Computed values

We ran PBEsol on HSE06 geometries on Pd_Ga in β-Ga2O3 (charge -1, spin 1, on the Ga site with 6 O at a mean 2.00 Å, about Cs symmetry, nucleus: Ga with 6 O at 1.89 to 2.09 Å, 3.06 Å from the atom with the most spin, mean of 2 alike) (remark: the isotropic part lacks core polarization) and found that its isotropic hyperfine parameter a(⁶⁹Ga) is -8.08 MHz and its ⁶⁹Ga anisotropic hyperfine parameter b (A∥ = a + 2b) is -0.43 MHz.

We ran r²SCAN ΔSCF on r²SCAN+rVV10 geometries on a surface O atom (bonded to Hf, and to Ti of the adsorbate; level with the adsorbate-free surface's top heavy atom) beside the adsorbed product of the step O-H* + O-Ti(OiPr)3* → (O)2Ti(OiPr)2* + iPrOH (earlier: Ti(OiPr)4 binds at O-H and loses OiPr as iPrOH) on hydroxylated monoclinic HfO2(-111), with 2.3 terminal OH and 2.3 bridging OH per nm² (coverage 0.76 per nm²) (remark: its lab check passed, but had no case like this; the product may have lower forms) and found that its O 1s binding energy (referenced to the vacuum level of the adsorbate-free surface, calibrated to one measured line) is 534.75 eV, its oxygen 1s core-electron binding energy shift (ΔCEBE) from the same level in the substrate is -0.45 eV, its initial-state term of ΔE_B(O 1s) relative to the substrate line is -0.30 eV and its screening component of the substrate-referenced oxygen 1s binding-energy shift is -0.15 eV.

We ran rev-vdW-DF2 on atomic H on the Ni-terminated δ-Ni2Si(100) surface (axes b < a < c, the most weakly bound atom of an adsorbed layer of 9.6 H atoms/nm² (5 per cell), with the others left on the surface, most stable site) (remark: metastable, as a structure with two adatoms bonded lies lower) and found that its maximal host-lattice displacement u_max produced jointly by all H atoms in the cell is 0.30 Å and its H-induced host strain energy (supercell total for all H atoms) is 0.38 eV.

We ran HISS on a Si vacancy with 3 N in place of 3 C beside it near the interface of nitrided SiO2 on the polar faces of 4H-SiC (3.2 Å into the 4H-SiC from interface 1, the Si face, (0001), of 4H-SiC against nitrided SiO2) (remark: one site in one model; the same calculation in HSE06 missed its lab check) and found that its ε(+1/0) − E_VBM, 4H-SiC is 1.83 eV and its ε(0/-1) − E_VBM, 4H-SiC is 1.98 eV.

We ran GGA-PBEsol on a single Mn adatom at a B step (with a triangular microfacet) of Re(0001) (remark: the same calculation in r2SCAN+rVV10 missed its lab check on metal adatoms) and found that its adatom adsorption energy at the lower step edge, referenced to the isolated atom (negative if bound) is -4.287 eV.

We ran RPBE on Si substitution for Al at the coincidence-lattice interface between RuAl(110) and O-terminated α-quartz SiO2(0001) (solute coverage 1 atom per 1.26 nm², 10:6 coincidence cell, 0° rotation, SiO2 strained 1.1% and -1%) (remark: not checked against measurements; an idealized interface, with no sites tried inside the SiO2; the partner has distorted; the host has moments that may be an artifact; the interface was relaxed in a higher electronic state) and found that its impurity segregation energy at the most favourable site with respect to a substitutional lattice site in bulk RuAl (negative = exothermic) is -0.05 eV.

When the reaction Pt(CH3)2(CO)2* → Pt(CH3)2(CO)* + CO* on Si-terminated PtSi(011) (axes b < a < c) precovered with 3.8 N(CH3)2 per nm² (1.58 nm² cell) is calculated with RPBE//rev-vdW-DF2 (remark: the reactant is unbound in this method, so this means little), the E_a from the adsorbed reactant is 0.51 eV.

We ran rev-vdW-DF2 on an ordered monolayer of the sulfonic acid C6H6O3S (R-SO3H → RSO3* + ½ H2, R = phenyl) on bare Co(0001) (3.17 molecules per nm², 1 per cell) (remark: not checked against measurements; uncertain by about 0.2 μB) and found that its change in the ferromagnetic slab's spin magnetic moment on monolayer formation is 0.1 μB per molecule.